crystal; case; method; remark; result
an interstitial H2 molecule in amorphous InGaZnO4 of low density (4.75 g/cm³); Fermi level at the conduction band minimum, against H2 gas; HSE06 (relaxed in HSE06); "a learned potential made the glass; not checked against measurements"; spread (1σ) in formation energy over sites adjacent to voids for H2 that stays intact at charge 0 0.03 eV
one added water molecule (whole or as two hydroxyls) in amorphous In-Ga-Zn oxide (In:Ga:Zn = 2:1:1); Fermi level at the conduction band minimum, against water vapour; HISS; "a learned potential made the glass; not checked against measurements, and a related check on crystals missed; without dispersion"; "standard deviation over sites beside voids of the formation energy (charge 0, as two hydroxyls) 0.36 eV; standard deviation over sites beside voids of the formation energy (charge 0, as a whole molecule) 0.45 eV"